Calculated properties

compound	space group	case	measured	theory	remark	result
KCuTe	P63/mmc, No. 194	lead dopant on a copper site, 1 of 8 replaced	-	DFT (r2SCAN)	-	unit-cell parameter a 4.534 Å; unit cell dimension c 10.25 Å; average distance from the dopant site to its 3 nearest neighbors 2.992 Å; per-atom volume change ΔV/V0 6.115 %
chalcopyrite copper indium diselenide	-	hafnium dopant on an indium site, 1 of 8 replaced	-	DFT (LDA)	doubtful: it includes the strain energy of another functional's geometry	substitution energy -0.21 eV
Ti3MoC3N	R3m, No. 160	oxygen dopant on a carbon site (site 1 of 3), 1 of 12 replaced	-	DFT (r2SCAN)	-	unit-cell parameter a 3.042 Å; unit cell dimension c 30.02 Å; average distance from the dopant site to its 6 nearest neighbors 2.267 Å; per-atom volume change ΔV/V0 0.252 %
PtPd3Ni4	I4/mmm	(100) surface, 5.7 Å film	-	PET-OMat-S (machine-learned potential)	-	surface energy 1.86 J/m2
VWSn	I4/mmm, No. 139	(1 1 0) facet, slab thickness = 8.9 Å	-	HISS	-	net magnetic moment μ 0.51 μB/atom
Zr8CuNiGa2	P422	-	-	r2SCAN+rVV10	-	cell volume per atom 19.4 Å^3/atom
ordered YP0.8Sb0.2	R-3m, No. 166	(11-20) facet, slab thickness = 8.0 Å	-	DFT (r2SCAN)	-	surface energy 1.41 J/m2
Cs3F2Cl	P-3m1, No. 164	(10-10) facet, slab thickness = 15.2 Å	-	DFT (r2SCAN)	-	calculated energy gap 4.85 eV
CrCuMn2O4F4	Immm	-	-	r2SCAN+rVV10	-	calculated energy gap 0.00 eV
B2 ScAg	-	(1 1 0) facet, slab thickness = 12.0 Å	-	DFT (LDA)	-	DOS within ~0.2 eV of EF 1.006 states/eV per atom
SnP2O6F2	P-3	-	-	mBJ	-	calculated largest gap near EF 6.910 eV; calculated gap between the highest occupied and lowest unoccupied levels 6.910 eV
Sr2Pd6Cu3Ag	P-6m2, No. 187	-	-	MACE-MPA-0 (machine-learned potential)	-	bulk elastic modulus 87 GPa
ordered Ga0.5Al0.5Se0.5S0.5	P3m1, No. 156	sheet, number of layers: 2	-	vdW-DF3-opt1	-	calculated minimum direct energy gap 1.809 eV
Hf2VS4Te2	C2/m, No. 12	sheet, 1 ML	-	rVV10	-	net magnetic moment μ 0.17 μB/atom
Cs3H2Br	P-3m1, No. 164	neutral hydrogen vacancy defect, 24 atoms per supercell, pure elements as reference	-	SevenNet-0 (machine-learned potential)	-	formation energy -0.38 eV
Ti3Pt2PdZn2Al	Amm2, No. 38	(0 1 0) facet, slab thickness = 19.3 Å	-	DFT (r2SCAN)	-	average nearest-neighbour interatomic distance 2.621 Å; film thickness measured between the outermost atomic centers 17.53 Å; shortest interatomic contact 2.520 Å
ordered Hf0.5Ti0.5Ir2Zn	I-4m2, No. 119	-	-	TM	-	DOS within ~0.4 eV of EF 0.392 states/eV per atom
ordered Na0.5Li1.5MnBr2Cl2	Pm, No. 6	-	-	GW (G₀W₀@r2SCAN)	-	calculated energy gap 5.71 eV
ordered ZnSi0.5Ge0.5P1.5Sb0.5	P1, No. 1	-	-	optPBE-vdW	-	electron effective mass m* 0.18 m₀
aluminum oxide (Al2O3)	P21/c, No. 14	(0 0 1) facet, slab thickness = 10.1 Å	Al2O3 (phase not stated): mean surface energy 0.905 J/m² (polycrystal)	BLYP	doubtful: it includes the strain energy of another functional's geometry	surface energy 1.05 J/m2
CoPtNi2	P4/mmm, No. 123	iron dopant on a nickel site, 25% Fe substitution	-	DFT (PBEsol)	-	DOS within ~0.4 eV of EF 1.153 states/eV per atom; spin polarization ratio near the Fermi energy -52.16 %; total spin moment per cell 9.002 μ_B; highest spin moment of any atom 2.801 μ_B
Rh4Co	R-3m, No. 166	(10-11) facet, slab thickness = 9.2 Å	-	BEEF-vdW	doubtful: it includes the strain energy of another functional's geometry	surface energy 2.29 J/m2
C15b MgYNi4	-	neutral nickel-on-yttrium antisite, periodic cell with 24 atoms	-	DFT (PBEsol)	-	DOS within ~0.4 eV of EF 1.014 states/eV per atom
SiSbSe3	R-3	-	-	r2SCAN+D3(BJ)-ATM+SOC	-	cell volume per atom 26.6 Å^3/atom